The etch step (*N)2(*NH)SiH + HF(g) → (*N)2SiHF···*NH2 (HF adding across the Si-N back bond (to *NH)) on β-Si3N4(0001) with 6.0 Si-H and 6.0 NH per nm² (1.50 nm² cell) was studied in r2SCAN+rVV10, where its position of the slab's highest filled level prior to reaction, with the vacuum level set to zero equals -5.15 eV, its energy of the lowest unoccupied state of the initial slab, referenced to vacuum equals -0.64 eV and its dipole change Δμ per cell along the outward surface normal (TS minus starting surface) equals -0.28 e Å. The reaction O-AlMe2* + H2O2 → O-AlMe(OMe)* + H2O (oxidant's insertion; following O-H* + AlMe3 → O-AlMe2* + CH4; the grafted Al is bonded to one O and one OH of the surface) on α-cristobalite SiO2(101) surface with 4.9 single silanol groups/nm² (1.63 nm² supercell) was studied in r2SCAN+rVV10, where its ε_HOMO of the starting slab relative to the vacuum level equals -6.67 eV, its E_LUMO of the slab vs. vacuum (before the step) equals -1.56 eV, its highest occupied level of the slab relative to the vacuum level after the reaction and removal of any gaseous product equals -6.85 eV and its lowest unoccupied energy level of the product slab with respect to vacuum, without any gaseous by-product equals -1.55 eV. The etch step (*Ge)(*Si)(*SiI)GeI → (*Ge)(*Si)GeI2 + *Si (I moving from its neighbour; once the site has reacted with 1 I2) on bare Si0.5Ge0.5(100) in the p(2×2) buckled-dimer reconstruction (1.22 nm² surface cell) was studied in r2SCAN+rVV10 (remark: its k-points omit Γ, so the gap may be too wide; one random arrangement of the alloy), where its position of the slab's highest filled level prior to reaction, with the vacuum level set to zero equals -5.53 eV and its energy of the lowest unoccupied state of the initial slab, referenced to vacuum equals -4.86 eV. The etch step (*Si)SiBr3 + HF(g) → *SiH + SiBr3F(g) (HF breaking the last Si-Si back bond; once the site has reacted with 2 Br2) on bromine-passivated Si(100)-2×1 surface with one bromine atom on each dimer atom (1.18 nm² surface cell) was studied in r2SCAN+rVV10 (remark: includes the strain of a crowded layer; its k-points omit Γ, so the gap may be too wide), where its position of the slab's highest filled level prior to reaction, with the vacuum level set to zero equals -6.15 eV and its energy of the lowest unoccupied state of the initial slab, referenced to vacuum equals -4.56 eV.